First-principles data

With r2SCAN+rVV10, we obtain for monoclinic P21/c ZrO2 co-doped with Sc (12.5%) and W (6.25%) on the cation sublattice (zero pressure, one Zr26Sc4W2O64 SQS) a mean atomic charge of Sc from Bader analysis of 2.13 e, a mean atomic charge of Zr from Bader analysis of 2.68 e, a mean atomic charge of W from Bader analysis of 3.13 e and a mean atomic charge of O from Bader analysis of -1.32 e.
Calculations on Pbcn-phase Hf0.75Zr0.25O2 with Sc substituting 12.5% of the cations, compensated by O vacancies at 3.12% of O sites (zero pressure, one Hf21Zr7Sc4O62 SQS) with r2SCAN+rVV10 yield a mean atomic charge of Sc from Bader analysis of 2.11 e, a mean atomic charge of Hf from Bader analysis of 2.73 e, a mean atomic charge of Zr from Bader analysis of 2.70 e and a mean atomic charge of O from Bader analysis of -1.36 e.
Calculations on the polar Pca2₁ phase of HfO2 with 6.25 cat.% Sc and compensating vacancies on 1.56% of O sites (lattice-matched to the polar phase's (001) plane under 0% biaxial strain, own minimum-energy orientation, cation disorder from a single Hf30Sc2O63 SQS) with r2SCAN+rVV10 yield a mean atomic charge of Sc from Bader analysis of 2.12 e, a mean atomic charge of Hf from Bader analysis of 2.73 e and a mean atomic charge of O from Bader analysis of -1.37 e.
With r2SCAN+rVV10, we obtain for antipolar orthorhombic (Pbca) HfO2 doped with 12.5 cat.% Sc, charge-compensated by oxygen vacancies on 3.12% of the O sites (lattice-matched to the polar phase's (111) plane under +2% biaxial strain, own minimum-energy orientation, cation disorder from a single Hf28Sc4O62 SQS) a mean atomic charge of Sc from Bader analysis of 2.13 e, a mean atomic charge of Hf from Bader analysis of 2.72 e and a mean atomic charge of O from Bader analysis of -1.37 e.